Compound  Space group  Case  Functional  Result
InSn  -  (010) film, about 10 Å thick ({110} on the underlying cubic axes), with Tl for the outermost In  PBEsol  mean distance to the nearest neighbour 3.153 Å; height between the outermost atoms 8.423 Å; distance from a replaced site to the nearest atom of the rest of the film 3.283 Å
B1 NY(001) slab  -  9.7 Å thick layer  r2SCAN  mean distance to the nearest neighbour 2.351 Å; distance between the film's outermost nuclei 7.228 Å; shortest distance between two atoms 2.340 Å
Fe2NiPt(110) slab  Pmmm, no. 47  6.4 Å thick layer  PBE  mean distance to the nearest neighbour 2.523 Å; distance between the film's outermost nuclei 4.349 Å; shortest distance between two atoms 2.486 Å
NiPtRu2(010) slab  Cm, no. 8  5.3 Å thick layer  PBEsol  mean distance to the nearest neighbour 2.463 Å; distance between the film's outermost nuclei 3.966 Å; shortest distance between two atoms 2.403 Å
In3PSb2(010) slab  Imm2, no. 44  6.7 Å thick layer  PBEsol  mean distance to the nearest neighbour 2.662 Å; distance between the film's outermost nuclei 5.040 Å; shortest distance between two atoms 2.571 Å
BiCsF6(11-20) slab  R-3, no. 148  4.1 Å thick layer  PBE  mean distance to the nearest neighbour 2.158 Å; distance between the film's outermost nuclei 2.874 Å; shortest distance between two atoms 2.034 Å
AuCuSn2(010) slab  Pnnm, no. 58  10.9 Å thick layer  PBEsol  mean distance to the nearest neighbour 2.651 Å; distance between the film's outermost nuclei 9.330 Å; shortest distance between two atoms 2.611 Å
PdPtSbSn  P3m1  (11-20) surface, 4.1 Å film  PBEsol  mean distance to the nearest neighbour 2.624 Å; distance between the film's outermost nuclei 2.957 Å; shortest distance between two atoms 2.595 Å